{"formula": "clean Ge(100)-p(2×2) with buckled dimers", "case": "surface Ge atom (bonded to 3 Ge, and to Si of the adsorbate; 0.5 Å below the adsorbate-free surface's top heavy atom) beside the adsorbed product of the step SiH(NMe2)3 → SiH(NMe2)2* + NMe2*, at a coverage of 0.78/nm²", "xc": "PBEsol ΔSCF on r2SCAN+rVV10 geometries", "remark": "its lab check passed, but had no case like this; a 3p hole stands in for the 3d one; the product may have lower forms", "Ge 3d5/2 binding energy (referenced to the vacuum level of the adsorbate-free surface, calibrated to one measured line) [eV]": 33.90, "germanium 3d5/2 core-electron binding energy shift (ΔCEBE) from the same level in the substrate [eV]": 0.08}